KGa (Pnma), neutral H interstitial, 32-atom cell, Ga-rich | HSE06 (remark: doubtful: it includes the strain energy of another functional's geometry) | energy of formation 0.0 eV
triclinic BaAu$_{11}$Zn (P-1, no. 2), neutral Au vacancy defect (v$_{Au}$) (next to 11 Au, 1 Ba and 1 Zn), 26-atom supercell, referenced to the pure elements | GGA-PBEsol | energy of formation 0.4 eV
LaZr2Ga2 (I4/mmm), neutral Ga-on-La antisite, 25-atom cell, from the pure elements | GGA-PBEsol | energy of formation 3.0 eV
rhombohedral Cs$_{3}$Ag$_{3}$P$_{2}$ (R-3m, no. 166), neutral Cs vacancy defect (v$_{Cs}$) (14-fold site), 32-atom supercell, referenced to the pure elements | r²SCAN | energy of formation 2.0 eV
MgAc2O4 (I4/mmm), neutral Ac vacancy, 35-atom cell, from the pure elements | HSE06 (remark: doubtful: it includes the strain energy of another functional's geometry) | energy of formation 13.1 eV
Ga6Al2NP7 (Pm), neutral P vacancy (site 5 of 7), 32-atom cell, from the pure elements | rMS-RPBEl (remark: doubtful: it includes the strain energy of another functional's geometry) | energy of formation 3.0 eV
trigonal TaRhP (P31m, no. 157), neutral P vacancy defect (v$_{P}$) (3-fold site), 27-atom supercell, referenced to the pure elements | GGA-PBEsol | energy of formation 3.9 eV
tetragonal Zr$_{3}$ZnIn$_{2}$ (P4/mmm, no. 123), neutral interstitial H atom (H$_{i}$), 24-atom supercell, referenced to the pure elements | r²SCAN (remark: doubtful) | energy of formation 0.2 eV